Simulation summary

Crystal  Space group  System  Theory  Remark  Result  lab value
HfTiNi2W2  Imm2  -  MS1  -  volume 15 Å³/atom  -
AgGaTe2  I-42d  -2.25% uniaxial strain along [110], other dimensions held  r2SCAN meta-GGA  -  theoretical band gap 0.8 eV  unstrained AgGaTe2 (chalcopyrite, I-42d): band gap 1.32 eV (300 K)
Ba₂AuAlO₄  P4/mmm  -  HSE06 hybrid DFT  doubtful: it includes the strain energy of another functional's geometry  formation energy -2.4 eV/atom  -
ZrPt₂Cu  I4/mmm  -  HSE06 hybrid DFT  -  lowest optical phonon at the zone centre (negative if imaginary) 117.7 cm⁻¹  -
MgScAu₂  P4/mmm  -  DFT (PBEsol)  -  resistivity at 300 K 13 μΩ cm  -
Ta2Mn3Be  R-3m  -  DFT (PBEsol)  -  lowest optical phonon at the zone centre (negative if imaginary) 119.5 cm⁻¹  -
Hf2PdAg  Fm-3m  -  DFT (PBEsol)  -  volume 18 Å³/atom  -
PdCuZn  I4mm  -  PET-OMAD-S (machine-learned potential)  -  lowest optical phonon at the zone centre (negative if imaginary) 166.5 cm⁻¹  -
Cd₃ZnS₃Se  P3m1  -  Stillinger-Weber (force field)  -  lowest optical phonon at the zone centre (negative if imaginary) 56.12 cm⁻¹  -
IrRu₃  P6₃/mmc  -  PET-OMAD-S (machine-learned potential)  -  bulk modulus 337 GPa  -
MgCdSeS  Pc  -  HSE06 hybrid DFT  -  theoretical band gap 2.6 eV  -
CoPdNi₄  P3m1  -  HISS  doubtful: the cell isn't fully relaxed  magnetic moment 1.0 μB/atom  -